{"compound": "trinickel aluminide", "space_group": "Pm-3m", "system": "random distribution of Al on the Ni sublattice, 12.0 per 100 lattice sites, or 16% of the Ni sites, begun with parallel moments, atoms at rest, averaged over directions", "method": "PBEsol + Kubo-Greenwood", "remark": "spin-orbit coupling, which is left out, would probably raise it; any ferromagnetism of this host is weak, and may not be real", "single-spin-channel residual resistivity ρ0 (spin parallel to the initial magnetisation) [micro-ohm cm]": 290, "residual electrical resistivity of the down-spin subband alone (initial moments taken as spin up) [micro-ohm cm]": 290}